Computed values

H-saturated Ge(100)-(2×1) dimer surface, one H per dimer atom, reaction Ge-H* + Ti(OiPr)4 → Ge-OiPr* + TiH(OiPr)3 (ligand's swap with surface hydrogen), A = 1.28 nm² per surface cell
functional: rev-vdW-DF2//r²SCAN+rVV10
remark: not checked against measurements
overall barrier (largest rise from any state to a later one, desorption included): 1.96 eV

rhombohedral MoS2, K_Mo center
functional: DD-RSH-CAM
highest stable charge: 0.00 e

non-defective Si-O bond near the SiO2-on-Si0.5Ge0.5(001) interface (Si0.5Ge0.5 strained to Si), 0.8 Å into the amorphous SiO2 from interface 1, total charge 0, reaction: among the atoms of Si-O + H2O, a step that breaks O-H and forms Si-O, Si-O and O-H
functional: RPBE
remark: one path at one site in one model; a more direct path may be much lower; not checked against measurements
forward barrier: 2.09 eV
reverse barrier: 0.74 eV

a-InGaZnO (In:Ga:Zn = 2:1:2), Zn atom (neighbours O at 2.03, 2.03 and 2.05 Å; H at 1.54 Å; nearest metal Zn at 2.67 Å; 1.54 Å from the defect) at an O vacancy with one H 2.2 Å away (charge -1; as H on metal; the missing O was bonded to 1 In and 3 Zn; the metals nearest to the vacant site are Zn at 1.5 Å, In at 1.9 Å, Zn at 2.4 Å, Zn at 2.5 Å and Zn at 3.7 Å)
functional: HSE06 ΔSCF on r²SCAN geometries
remark: not checked against measurements; a learned potential made the glass; metals trap two of the electrons, and in HSE06 such forms are almost never as stable as charge +1; without the cell's charged background, about 0.2 eV higher per unit of positive charge
core-level Zn 2p binding-energy shift (relative to its element's mean in the defect-free film): 0.11 eV

clean Si(100)-p(2×2) with buckled dimers, gain peak (mostly the rock of CH3 bonded to N; the higher in wavenumber of 2 such) in the infrared difference spectrum (after less before, reacting groups only, field normal to the surface, 20 cm-1 line width) of the step HfCp(NMe2)3 → Hf(C5H5)(NMe2)2* + NMe2*, in-plane cell area of 1.2 nm²
functional: r²SCAN+rVV10
remark: the product may have lower forms
harmonic wavenumber: 1265 cm-1

layered hexagonal (held flat) AlN with Be on 8.33% of the cation sites and Hf on 8.33% of the cation sites, stress-free, one quasi-random Al40Be4Hf4N48 cell
functional: LDA
remark: not checked against measurements
lattice constant a: 3.285 Å
lattice constant c: 4.186 Å

O-vacancy defect near the interface between Al2SiO5 and GaN(0001), a-Al2SiO5/GaN(0001) Ga-face, interface 1, 2.6 Å into the a-Al2SiO5, site bonded to 2 Si, E_F = E_VBM(GaN), O2 molecule reference
functional: HSE06
remark: one site in one model; not converged with the cell's size; not checked against measurements
formation energy (charge +1): 3.34 eV

Co at the Σ3 (112) symmetric tilt boundary with a [1-10] tilt axis in fcc iridium, substitutional (Ir replaced), solute loading 2.76 atoms per nm²
functional: LDA + Landauer transport
remark: the same calculation in r2SCAN missed its lab check on pure metals' clean boundaries; the functionals differ widely on the added resistance; what a magnetic solute adds depends strongly on the functional; the functionals differ on the solute's moment; may not be converged
specific resistance of one spin channel alone (spin up): 1.25 fΩ m²
specific resistance of one spin channel alone (spin down): 1.14 fΩ m²